Simulation summary

Task: estimate the r2SCAN+rVV10 result for a free-standing HfO2 slab (parent phase: polar orthorhombic Pca21, orientation: (010), cation layers: 6) (polar axis c, with 3 H2O taken up on each face per 26 Å² cell) (remark: not checked against measurements; some molecules are loosely bound and turn easily; sensitive to the arrangement of H; the k-mesh can miss a band edge).
Answer: IP (surface with the higher vacuum level) 6.51 eV, ionization potential (IP) at the face with the lower vacuum level 6.47 eV, EA (higher-vacuum-level surface) 1.47 eV, depth of the conduction band minimum below the lower of the two surface vacuum levels 1.43 eV and calculated E_gap (counting any surface states) 5.0 eV

Q: What does HSE06 on r2SCAN+rVV10 geometries give for a free-standing Hf0.5Zr0.5O2 slab (parent phase: polar orthorhombic Pca21, orientation: (010), cation layers: 8) (polar axis c, Hf and Zr in alternate planes, with 2 H2O taken up on each face per 27 Å² cell) (remark: this method missed its lab check; sensitive to the arrangement of H; the k-mesh can miss a band edge)?
A: The depth of the bulk valence band maximum below the average of the two surface vacuum levels is 7.78 eV.

Q: What does one-shot HSE06 on r2SCAN+rVV10 orbitals and geometries give for a free-standing (100) film of 6 cation layers cut from monoclinic (P21/c) ZrO2 (at -1.5% biaxial strain, bare) (remark: not checked against measurements; the k-mesh can miss a band edge)?
A: The ionization energy averaged over both surfaces is 8.27 eV, the electron affinity averaged over both surfaces is 3.00 eV and the calculated E_gap (counting any surface states) is 5.3 eV.